Relaxed structures from a DFT study of Ge on Ga's site at the Ga core of the perfect 60° dislocation in GaAs (F-43m)

They can include metastable forms and reference structures, such as a clean host or a free molecule. Learned potentials proposed many of the starting structures, and made any amorphous part.

The defect in the dipole's cell (As288Ga287Ge, net moment 1 μB), relaxed in r2SCAN:
576
Lattice="18.9511 -19.7375 -0.8986 22.6495 19.7375 0.508 0 0 16.0337" pbc="T T T"
As 24.787 -0.438 -0.214
As 23.011 -3.712 0.015
Ga 18.337 -2.88 0.001
Ga 25.314 -2.869 0.019
Ga 23.178 -6.173 0.143
As 16.102 -3.754 0.087
As 20.653 -16.858 0.207
Ga 23.032 -16.024 0.205
As 23.193 -13.557 0.235
As 25.609 -10.273 0.232
Ga 20.929 -9.452 0.222
As 20.873 -6.993 0.164
As 27.959 -6.916 0.208
Ga 16.269 -6.194 0.224
As 30.339 -3.427 0.188
Ga 16.147 -16.027 0.262
As 16.282 -13.577 0.323
Ga 25.557 -12.764 0.252
Ga 18.586 -12.737 0.264
As 18.625 -10.284 0.266
Ga 27.955 -9.436 0.272
Ga 30.301 -5.987 0.274
Ga 14.072 -9.477 0.385
As 14.014 -7.057 0.39
Ga 11.646 -3.019 0.416
As 11.14 -0.645 0.385
As 11.788 -10.282 0.511
Ga 32.881 -2.757 0.483
Ga 9.474 -6.369 0.621
As 7.161 -7.048 0.726
As 9.472 -3.987 0.744
As 40.44 -0.436 0.656
As 33.645 -0.336 0.692
Ga 36.022 0.448 0.675
As 36.49 2.873 0.822
Ga 5.172 -2.856 0.875
Ga 1.21 0.444 1.044
Ga 32.119 4.001 0.986
Ga 34.447 7.052 0.955
As 5.713 -0.44 1.071
Ga 8.139 0.33 1.067
As 8.826 2.743 1.139
As 32.132 6.383 1.062
As 29.857 3.247 1.219
Ga 29.811 10.282 1.167
Ga 30.278 0.885 1.252
Ga 11.36 3.45 1.267
As 11.316 6.002 1.252
Ga 13.652 6.922 1.33
Ga 27.549 7.092 1.262
As 13.657 9.445 1.276
As 27.516 9.509 1.27
Ga 16.002 10.269 1.348
As 16.064 12.758 1.349
Ga 25.33 13.592 1.342
Ga 25.448 3.741 1.416
As 18.405 6.152 1.413
As 25.308 6.188 1.365
Ga 20.711 6.982 1.41
As 20.669 9.444 1.379
Ga 22.973 10.281 1.356
As 23.027 12.739 1.38
Ga 18.424 13.554 1.394
As 25.504 16.044 1.418
As 14.447 -0.545 1.547
As 16.253 2.834 1.468
As 23.211 2.861 1.519
Ga 18.555 3.686 1.5
As 18.625 16.019 1.45
Ga 21.001 16.865 1.462
Ga 16.676 0.385 1.673
As 21.357 -0.441 1.763
As 28.287 -0.337 1.795
Ga 23.611 0.421 1.754
As 19.519 -3.719 2.027
Ga 21.794 -2.882 1.99
As 26.602 -3.65 2.066
Ga 14.934 -2.93 2.073
Ga 28.938 -2.742 2.106
Ga 19.548 -16.019 2.22
Ga 22.044 -12.731 2.24
As 22.095 -10.267 2.229
Ga 24.425 -9.451 2.226
As 17.419 -7.018 2.228
As 24.389 -6.975 2.162
Ga 19.697 -6.174 2.16
Ga 26.715 -6.13 2.187
As 17.213 -16.88 2.256
As 19.714 -13.561 2.261
Ga 15.172 -12.742 2.341
As 29.118 -10.318 2.295
Ga 17.48 -9.465 2.275
As 31.474 -6.888 2.307
As 15.194 -10.305 2.373
Ga 12.871 -6.265 2.412
Ga 33.852 -6.129 2.447
As 12.751 -3.853 2.4
Ga 10.638 -9.519 2.539
As 34.015 -3.644 2.495
As 10.614 -7.122 2.598
Ga 36.456 -2.868 2.561
Ge 32.431 0.726 2.568
As 37.009 -0.441 2.684
Ga 39.384 0.423 2.678
Ga 6.074 -6.207 2.756
Ga 8.463 -3.095 2.792
Ga 35.462 3.76 2.841
As 6.16 -3.775 2.855
As 33.142 3.053 2.945
As 35.524 6.189 2.935
As 2.278 -0.415 3.044
As 9.052 -0.728 3.094
Ga 4.656 0.437 3.075
As 5.21 2.864 3.106
Ga 7.657 3.62 3.138
Ga 30.984 7.121 3.094
As 30.963 9.522 3.15
As 7.762 6.113 3.162
Ga 10.141 6.89 3.235
As 12.67 2.704 3.311
Ga 28.728 3.939 3.25
As 28.7 6.343 3.259
Ga 12.487 10.318 3.259
Ga 26.389 10.315 3.29
As 26.423 12.749 3.332
Ga 13.149 0.233 3.43
As 26.58 2.924 3.446
Ga 14.99 3.635 3.429
As 14.879 6.122 3.358
As 21.88 6.161 3.422
Ga 17.207 6.965 3.403
Ga 24.159 7.006 3.373
As 17.18 9.444 3.363
As 24.111 9.457 3.354
Ga 19.509 10.262 3.383
As 19.572 12.728 3.396
Ga 21.902 13.563 3.394
Ga 24.436 16.89 3.439
As 19.766 2.858 3.531
Ga 22.04 3.704 3.506
As 22.1 16.022 3.456
As 17.897 -0.447 3.727
Ga 20.155 0.41 3.724
Ga 27.069 0.519 3.733
As 24.841 -0.421 3.791
As 23.018 -3.705 4.024
Ga 18.336 -2.882 4.01
Ga 25.322 -2.86 4.026
As 16.1 -3.757 4.095
As 20.652 -16.858 4.217
Ga 23.032 -16.024 4.214
As 23.192 -13.557 4.244
As 25.608 -10.274 4.24
Ga 20.929 -9.451 4.23
As 20.875 -6.99 4.172
As 27.954 -6.92 4.215
Ga 16.267 -6.197 4.232
Ga 23.182 -6.168 4.15
As 30.317 -3.436 4.186
Ga 16.126 -16.032 4.267
As 16.273 -13.58 4.332
Ga 25.557 -12.765 4.261
Ga 18.58 -12.739 4.271
As 18.624 -10.284 4.274
Ga 27.953 -9.439 4.28
Ga 30.294 -5.992 4.278
Ga 14.067 -9.485 4.392
As 14.011 -7.062 4.398
Ga 11.647 -3.02 4.425
As 11.141 -0.645 4.395
As 11.783 -10.296 4.517
Ga 32.834 -2.736 4.462
Ga 9.475 -6.369 4.63
As 33.422 -0.28 4.611
As 7.162 -7.048 4.736
As 40.444 -0.44 4.671
Ga 35.889 0.461 4.65
As 9.472 -3.987 4.753
As 36.456 2.871 4.837
Ga 5.172 -2.857 4.885
Ga 32.119 3.947 5.022
Ga 34.441 7.035 4.965
As 5.714 -0.441 5.08
Ga 8.14 0.329 5.076
Ga 1.212 0.444 5.055
As 8.826 2.743 5.147
As 32.131 6.34 5.059
As 29.881 3.125 5.204
Ga 29.813 10.283 5.178
Ga 11.36 3.45 5.276
As 11.316 6.002 5.261
Ga 13.652 6.922 5.338
Ga 27.55 7.097 5.279
As 13.657 9.445 5.285
As 27.516 9.512 5.283
Ga 25.438 3.746 5.447
As 18.406 6.152 5.423
As 25.309 6.192 5.378
Ga 20.712 6.981 5.422
As 20.669 9.443 5.389
Ga 16.001 10.27 5.357
Ga 22.974 10.28 5.366
As 23.028 12.737 5.39
As 16.064 12.76 5.356
Ga 18.425 13.554 5.402
Ga 25.331 13.589 5.355
As 25.505 16.041 5.429
As 16.255 2.834 5.477
As 23.206 2.861 5.531
Ga 18.557 3.685 5.51
As 18.623 16.018 5.46
Ga 21 16.862 5.47
As 14.448 -0.545 5.557
Ga 16.676 0.385 5.684
Ga 23.625 0.422 5.75
As 21.368 -0.44 5.767
As 28.26 -0.361 5.801
As 19.521 -3.716 6.036
Ga 21.796 -2.881 5.999
As 26.603 -3.656 6.075
Ga 14.934 -2.931 6.082
Ga 28.947 -2.77 6.134
Ga 30.238 0.91 6.082
Ga 19.537 -16.021 6.225
Ga 22.04 -12.733 6.248
As 22.093 -10.268 6.237
Ga 24.424 -9.452 6.234
As 17.421 -7.014 6.236
As 24.388 -6.976 6.171
Ga 19.699 -6.171 6.168
Ga 26.715 -6.135 6.196
As 17.197 -16.882 6.259
As 19.709 -13.563 6.268
As 29.119 -10.316 6.303
Ga 17.483 -9.459 6.284
As 31.473 -6.882 6.313
Ga 15.18 -12.729 6.352
As 15.199 -10.296 6.382
Ga 12.871 -6.268 6.42
Ga 33.847 -6.107 6.444
As 12.751 -3.855 6.408
Ga 10.639 -9.526 6.546
As 34.001 -3.611 6.48
As 10.614 -7.127 6.606
Ga 36.442 -2.858 6.56
As 36.94 -0.425 6.655
Ga 39.341 0.424 6.663
Ga 6.074 -6.208 6.766
Ga 8.462 -3.096 6.8
Ga 32.545 0.736 6.752
As 6.16 -3.777 6.864
Ga 35.46 3.79 6.867
As 35.538 6.211 6.95
As 33.171 3.08 6.988
As 9.052 -0.729 7.103
As 2.281 -0.415 7.052
Ga 4.658 0.437 7.083
As 5.21 2.865 7.114
Ga 7.658 3.621 7.146
Ga 30.996 7.103 7.097
Ga 28.756 3.918 7.232
As 7.762 6.113 7.171
Ga 10.141 6.891 7.244
As 30.967 9.507 7.154
As 12.67 2.704 7.319
As 28.712 6.322 7.259
Ga 12.487 10.321 7.267
Ga 26.392 10.307 7.307
As 26.425 12.743 7.345
Ga 13.148 0.232 7.438
Ga 14.989 3.635 7.437
As 14.878 6.122 7.367
As 21.883 6.159 7.433
Ga 17.206 6.965 7.411
Ga 24.161 7.007 7.387
As 17.179 9.444 7.37
As 24.111 9.457 7.366
Ga 19.508 10.263 7.391
As 19.571 12.729 7.404
Ga 21.901 13.563 7.403
Ga 24.434 16.892 7.446
As 19.768 2.857 7.542
As 26.596 2.915 7.456
Ga 22.042 3.702 7.522
As 22.099 16.021 7.464
As 17.904 -0.446 7.735
Ga 20.166 0.411 7.732
As 24.822 -0.433 7.804
Ga 27.041 0.498 7.759
As 23.017 -3.708 8.033
Ga 18.338 -2.88 8.018
Ga 25.323 -2.869 8.038
As 16.102 -3.755 8.104
As 20.646 -16.858 8.221
Ga 23.028 -16.024 8.22
As 25.608 -10.274 8.248
Ga 20.928 -9.452 8.239
As 20.875 -6.991 8.181
As 27.957 -6.919 8.224
Ga 16.268 -6.195 8.24
Ga 23.181 -6.171 8.16
As 30.335 -3.434 8.207
Ga 16.123 -16.034 8.279
As 16.276 -13.581 8.341
As 23.191 -13.557 8.251
Ga 25.556 -12.765 8.268
Ga 18.58 -12.739 8.281
As 18.624 -10.285 8.283
Ga 27.954 -9.439 8.288
Ga 30.298 -5.991 8.289
Ga 14.069 -9.481 8.402
As 14.012 -7.06 8.407
Ga 11.646 -3.022 8.433
As 11.14 -0.647 8.403
As 11.785 -10.291 8.528
Ga 32.873 -2.738 8.494
Ga 9.474 -6.374 8.638
As 7.162 -7.057 8.743
As 40.423 -0.434 8.658
As 33.511 -0.32 8.701
Ga 35.916 0.446 8.688
As 9.472 -3.991 8.761
As 36.46 2.868 8.849
Ga 5.172 -2.856 8.892
Ga 32.132 3.962 9.034
Ga 34.441 7.041 8.978
As 5.715 -0.44 9.088
Ga 8.14 0.33 9.085
Ga 1.199 0.445 9.053
As 32.13 6.352 9.081
As 8.826 2.744 9.155
As 29.896 3.115 9.215
Ga 29.815 10.272 9.184
Ga 11.36 3.45 9.284
As 11.316 6.003 9.269
Ga 13.652 6.924 9.346
Ga 27.568 7.061 9.294
As 13.656 9.447 9.292
As 27.524 9.486 9.293
As 18.404 6.152 9.43
As 25.315 6.185 9.388
Ga 20.71 6.982 9.429
As 20.667 9.444 9.397
Ga 15.999 10.277 9.36
Ga 22.971 10.281 9.375
As 23.027 12.738 9.398
As 16.059 12.77 9.356
Ga 18.421 13.56 9.406
Ga 25.329 13.594 9.36
As 25.504 16.045 9.435
As 16.253 2.834 9.485
As 23.219 2.859 9.542
Ga 18.555 3.686 9.518
Ga 25.456 3.74 9.461
As 18.616 16.026 9.458
Ga 20.993 16.866 9.473
As 14.447 -0.545 9.563
Ga 16.676 0.385 9.689
As 21.372 -0.439 9.78
As 28.276 -0.358 9.815
Ga 23.632 0.42 9.773
As 19.522 -3.716 10.044
Ga 21.797 -2.881 10.008
As 26.606 -3.656 10.086
Ga 14.933 -2.931 10.09
Ga 28.95 -2.769 10.143
Ga 30.278 0.892 10.085
Ga 19.542 -16.02 10.234
As 22.094 -10.267 10.245
Ga 24.425 -9.452 10.242
As 17.422 -7.013 10.245
As 24.39 -6.976 10.18
Ga 19.7 -6.17 10.177
Ga 26.716 -6.135 10.205
As 17.205 -16.881 10.268
As 19.712 -13.562 10.276
Ga 22.042 -12.732 10.256
As 29.118 -10.317 10.312
Ga 17.484 -9.459 10.292
As 31.474 -6.886 10.324
Ga 15.181 -12.729 10.361
As 15.2 -10.295 10.391
Ga 12.87 -6.267 10.429
As 12.751 -3.854 10.416
Ga 33.852 -6.123 10.46
As 34.016 -3.64 10.503
Ga 10.638 -9.525 10.557
As 10.614 -7.126 10.615
Ga 36.453 -2.864 10.573
As 36.989 -0.435 10.673
Ga 39.367 0.423 10.678
Ga 6.074 -6.209 10.77
Ga 8.463 -3.096 10.807
Ga 32.583 0.726 10.764
As 6.16 -3.777 10.87
Ga 35.459 3.79 10.876
As 33.172 3.08 11.004
As 35.54 6.211 10.96
As 9.052 -0.729 11.111
As 2.273 -0.412 11.052
Ga 4.653 0.438 11.087
As 5.208 2.865 11.12
Ga 30.993 7.108 11.115
Ga 7.657 3.621 11.153
As 7.761 6.113 11.178
As 30.964 9.51 11.167
As 12.669 2.705 11.328
Ga 28.794 3.86 11.29
As 28.726 6.281 11.281
Ga 10.141 6.89 11.252
Ga 12.487 10.32 11.276
Ga 26.389 10.314 11.301
As 26.423 12.748 11.346
Ga 13.149 0.233 11.446
Ga 14.989 3.636 11.445
As 14.878 6.123 11.374
As 21.881 6.159 11.438
Ga 17.205 6.969 11.418
Ga 24.16 7.004 11.393
As 17.176 9.449 11.376
As 24.111 9.455 11.371
Ga 19.506 10.265 11.398
As 19.569 12.732 11.409
Ga 21.898 13.566 11.409
As 19.768 2.858 11.547
As 26.607 2.908 11.475
Ga 22.043 3.703 11.526
As 22.096 16.025 11.468
Ga 24.432 16.893 11.453
As 17.898 -0.447 11.74
Ga 20.157 0.41 11.737
As 24.847 -0.429 11.822
Ga 27.079 0.497 11.792
As 23.018 -3.707 12.042
Ga 18.336 -2.881 12.026
Ga 25.325 -2.867 12.049
As 16.101 -3.756 12.112
As 20.653 -16.857 12.229
Ga 23.032 -16.023 12.229
Ga 20.93 -9.451 12.247
As 20.876 -6.991 12.189
As 27.958 -6.919 12.234
Ga 16.267 -6.196 12.248
Ga 23.182 -6.17 12.168
As 30.335 -3.435 12.218
Ga 16.13 -16.033 12.288
As 16.28 -13.579 12.348
As 23.193 -13.557 12.26
Ga 25.557 -12.765 12.277
Ga 18.584 -12.738 12.289
As 18.626 -10.284 12.291
As 25.608 -10.274 12.257
Ga 27.954 -9.438 12.297
Ga 30.299 -5.989 12.298
Ga 14.067 -9.483 12.41
As 14.011 -7.061 12.415
Ga 11.647 -3.02 12.442
As 11.141 -0.645 12.411
As 11.783 -10.295 12.537
Ga 32.875 -2.752 12.5
Ga 9.475 -6.37 12.646
As 40.445 -0.437 12.671
As 33.547 -0.34 12.701
Ga 35.949 0.444 12.691
As 7.162 -7.048 12.751
As 9.472 -3.987 12.77
Ga 5.17 -2.856 12.899
As 36.468 2.87 12.856
Ga 32.111 3.946 13.044
Ga 34.436 7.035 12.986
As 5.71 -0.44 13.094
Ga 8.137 0.33 13.091
Ga 1.211 0.445 13.064
As 32.125 6.34 13.093
As 8.825 2.743 13.163
Ga 29.812 10.282 13.191
As 29.918 3.014 13.29
Ga 11.359 3.45 13.292
As 11.316 6.002 13.277
Ga 27.553 7.091 13.274
As 13.656 9.446 13.302
As 27.516 9.508 13.287
As 18.404 6.154 13.437
As 25.313 6.182 13.392
Ga 13.651 6.923 13.355
Ga 20.71 6.983 13.436
As 20.667 9.445 13.403
Ga 16.001 10.272 13.373
Ga 22.972 10.283 13.38
As 23.025 12.74 13.404
As 16.062 12.762 13.372
Ga 18.424 13.555 13.417
Ga 25.329 13.593 13.366
As 25.502 16.044 13.442
As 16.253 2.835 13.493
As 23.213 2.861 13.546
Ga 18.555 3.687 13.524
Ga 25.455 3.733 13.474
As 18.625 16.019 13.47
Ga 21.001 16.864 13.484
As 14.447 -0.544 13.572
Ga 16.676 0.386 13.698
As 21.36 -0.441 13.78
Ga 23.614 0.421 13.768
As 28.305 -0.35 13.857
Ga 21.794 -2.882 14.015
As 19.519 -3.717 14.052
As 26.604 -3.657 14.095
Ga 14.934 -2.93 14.098
Ga 19.548 -16.019 14.243
As 24.388 -6.977 14.188
Ga 19.699 -6.171 14.185
Ga 26.714 -6.134 14.214
Ga 28.946 -2.758 14.15
As 17.214 -16.88 14.276
As 19.714 -13.562 14.286
Ga 22.044 -12.732 14.265
As 22.094 -10.267 14.254
As 29.119 -10.317 14.321
Ga 17.485 -9.458 14.3
Ga 24.424 -9.452 14.251
As 17.421 -7.013 14.253
As 31.475 -6.884 14.333
Ga 15.186 -12.726 14.367
As 15.201 -10.293 14.399
Ga 12.872 -6.265 14.437
As 12.752 -3.853 14.425
Ga 33.853 -6.123 14.474
As 34.022 -3.635 14.514
Ga 30.284 0.849 14.474
Ga 10.639 -9.52 14.563
As 10.614 -7.122 14.623
Ga 36.463 -2.867 14.582
As 37.013 -0.44 14.678
Ga 39.385 0.422 14.685
Ga 6.073 -6.206 14.78
Ga 8.462 -3.095 14.816
Ga 32.691 0.714 14.759
As 6.159 -3.775 14.879
Ga 35.473 3.795 14.882
As 33.185 3.089 15.009
As 35.545 6.215 14.967
As 9.051 -0.728 15.119
As 2.277 -0.413 15.066
Ga 4.655 0.437 15.098
As 5.209 2.865 15.13
Ga 30.983 7.12 15.112
Ga 7.657 3.621 15.162
Ga 28.76 3.954 15.223
As 7.762 6.113 15.187
As 30.964 9.521 15.172
As 12.669 2.705 15.336
As 28.696 6.351 15.267
Ga 10.141 6.891 15.261
Ga 12.488 10.32 15.285
Ga 26.39 10.311 15.31
As 14.879 6.122 15.383
As 21.882 6.16 15.446
Ga 17.206 6.966 15.427
Ga 24.161 7.008 15.395
As 17.179 9.444 15.387
As 24.11 9.458 15.378
Ga 19.508 10.263 15.407
As 19.571 12.73 15.42
As 26.423 12.747 15.355
Ga 21.9 13.565 15.419
Ga 13.148 0.233 15.454
As 26.616 2.896 15.474
Ga 14.989 3.636 15.453
Ga 22.039 3.702 15.532
As 22.098 16.024 15.48
Ga 24.434 16.893 15.463
As 19.765 2.858 15.555
Ga 20.16 0.411 15.746
As 17.9 -0.446 15.75
Ga 27.015 0.45 15.782
